## monoclinic Rb4Te3Se [Pm, no. 6], (001) biaxial strain, ε = +1.5%
rMS-RPBEl results
calculated min. direct gap: 1.450 eV